Simulation summary

DFT-PBEsol predicts that the (0001) facet of CrSn2 (space group P6422) (film 9.9 angstroms in thickness) has a work function of 4.17 eV. DFT-PBE gives the (10-10) facet of hexagonal close-packed Ru (film 9.4 angstroms in thickness) a work function of 4.75 eV. Experiment gives it a work function of 4.6 eV (single crystal, (10-10) face, recommended from several methods). DFT-PBEsol gives the (100) facet of ZrPtGe2 (space group Pmn21) (film 6.1 angstroms in thickness) a work function of 4.42 eV. DFT-r2SCAN predicts that the (010) facet of TiPtNiAl3 (space group Amm2) (film 7.8 angstroms in thickness) has a work function of 4.47 eV.